First-principles data

RPBE-D3//r2SCAN+rVV10 run on MoCl5 on clean monoclinic HfO2(001), not dissociated, surface concentration 0.95E14 cm-2 (remark: not checked against measurements; the surface is metastable, as it has a lower form) finished: adsorption energy, negative when adsorption is favourable = -2.62 eV
HSE06 run on MgO (Fm-3m), Ag on Mg's site, charge +2, spin 1/2, about D4h symmetry, nucleus: Mg with 6 O at 2.05 to 2.17 Å, 3.03 Å from the atom with the most spin, mean of 8 alike (remark: the isotropic part lacks core polarization) finished: magnesium-25 hyperfine interaction along the principal axis of weakest coupling = 0.56 MHz, magnesium-25 hyperfine interaction along the principal axis of second-strongest coupling = 0.78 MHz, magnesium-25 hyperfine interaction along the principal axis of strongest coupling = 0.89 MHz
r2SCAN+rVV10 run on otherwise H-covered Si(110), band of the antisymmetric deformation of GeH3 bonded to Ge (mixed with the antisymmetric deformation of GeH3 bonded to Si; 2 modes per cell) at the reacting site after the step Ge2H6(g) → GeH3* + GeH3* (at two bonded surface atoms (bare Si and bare Ge)), 1.3 nm² cell (remark: the product may have lower forms) finished: minimum harmonic wavenumber among the band's modes = 868 cm⁻¹, max. harmonic freq. in the band = 885 cm⁻¹
PBEsol run on cubic C (Fd-3m), barium on a lattice site (Ba_C), in the q = -2 charge state (remark: from a small supercell, whose images affect the defect strongly) finished: Ba self-force constant (same in all directions) = 34.2 eV/Å²
r²SCAN run on amorphous In-Zn oxide (In:Zn = 5:1), O atom (bonded to 3 In at 2.05 to 2.16 Å), defect-free, quenched sample 5 (remark: such values missed their lab check; a learned potential made the glass) finished: C_Q(¹⁷O) = 3.80 MHz, ηQ = 0.62
r2SCAN+rVV10 run on a-GeSe2, reaction Ge-Se + HCl → Ge-Cl + H-Se of one molecule with one Ge-Se bond, Ge–Se site (2.4 Å, chosen for a low product energy), transition state: attacked Ge bonded to 4 Se, leaving Se to 2 Ge, angle 79° relative to the bond (remark: a learned potential made the glass; the highest of 3 saddles) finished: imag. freq. (rest of host fixed) = 386 cm⁻¹, separation between the Ge under attack and the departing Se = 2.50 angstrom, r(Ge_attacked–Cl_molecule) = 3.29 angstrom, interatomic distance between the reacting molecule's Cl and the migrating H = 2.18 angstrom, leaving Se–transferred H separation = 1.51 angstrom
ωB97M-V/SMD//B3LYP-D4 run on aqueous-phase acid hydrolysis by H3O⁺ of the Si–O linkage in aluminum silicate modeled as the cluster SiF3-OAl(OH)2(H2O), extra explicit waters: 3, etchant: 1 M, mechanism: associative (remark: this method missed its lab check; the change with temperature is unreliable; the metal has fewer neighbors than in many solids, so may react far more easily than its film; the metal may hold too few waters; forms with a further bridge, which can be much lower, were left out) finished: ΔG‡(80 °C, largest rise from reactants or any earlier minimum) = 42.9 kJ mol⁻¹, log₁₀(k_TST/s⁻¹) per bond (80 °C, [etchant] = 1 M) = 6.5, ΔG‡(160 °C, largest rise from reactants or any earlier minimum) = 44.6 kJ mol⁻¹, log₁₀(k_TST/s⁻¹) per bond (160 °C, [etchant] = 1 M) = 7.6
HSE06 on r2SCAN geometries run on amorphous InGaZnO4 (cooled at 270 K/ps), O atom (bonded to 3 In and 1 Zn; 2.63 Å from the defect) at an O vacancy with one H 3.0 Å away (charge -1; as H on metal; the missing O was bonded to 1 In, 1 Ga and 1 Zn; the metals nearest to the vacant site are Zn at 1.6 Å, In at 2.0 Å, Ga at 2.5 Å, Zn at 3.1 Å and Zn at 3.5 Å) (remark: such values missed their lab check; a learned potential made the glass; it may ionize in a larger cell; metals trap two of the electrons, and in HSE06 such forms are almost never as stable as charge +1; includes a lasting rearrangement of the glass) finished: C_Q(¹⁷O) = 2.43 MHz
TASK run on near-interface H interstitial in GeO2/Ge(001), 0.1 Å into the Ge from interface 2, bonded to 1 O at charge +1, bonded to 1 O at charge -1 (remark: one site in one model; the H stays a proton, with its electrons on the stack's own atoms; the same calculation in HSE06 missed its lab check) finished: U_eff (q = 0) = -0.55 eV
TASK run on near-interface O interstitial in Al2O3/Ge(001), 0.6 Å into the Ge from interface 2, the lower (001) face of Ge against Al2O3, bonded to 2 Ge at charge 0, bonded to 1 Al + 2 Ge at charge -2 (remark: one site in one model; shallow levels aren't counted) finished: stable defect charge at EF − EV = 0, with EV that of Ge = 0.00 e, stable charge q with the Fermi energy at the bottom of the Ge conduction band = -2 e
r²SCAN run on cubic W (Pm-3n), A15 structure, uniaxial tension along [100], all other stress components relaxed (remark: past the first instability in r2SCAN) finished: true tensile stress at 30% strain = 48.9 GPa, true tensile stress at 32.5% strain = 49.0 GPa, true tensile stress at 35% strain = 48.7 GPa, true tensile stress at 37.5% strain = 48.3 GPa, true tensile stress at 40% strain = 47.5 GPa
r2SCAN-D4/SMD//B3LYP-D4 run on SiH(OH)2-GeH3 + OH⁻ + N(CH3)4⁺ reaction (aqueous, Si-Ge cleavage, SiGe cluster model), 1 M pre-complexed etchant, +3 explicit H2O, associative route (remark: this method missed its lab check; ωB97M-V's barriers for Ge and SiGe are far above those from measured etch rates) finished: ΔG‡(25 °C, largest rise from reactants or any earlier minimum) = 46.7 kJ mol⁻¹, log10 k (Eyring, per bond, k in s⁻¹, 25 °C, 1 M preassociated etchant) = 4.6